Computed values

When Hf1 Nb1 Ni1 Si4 Zr1 (#6) ((1,1) superlattice) is calculated with PET-OMat-S (machine-learned potential), the bulk modulus is 148 GPa.

We ran PBE+D3(BJ) on Mo1 S2 Se2 W1 (#187) ((4,4) superlattice) and found that its bulk modulus is 61 GPa.

We ran PET-OMat-S+D3(BJ) (machine-learned potential) on Ga1 In3 S2 Te2 (#156) and found that its bulk modulus is 29 GPa.

When Ge2 S3 Te1 (#5) is calculated with PET-MAD-S 1.6+D3(BJ) (machine-learned potential), the bulk modulus is 24 GPa.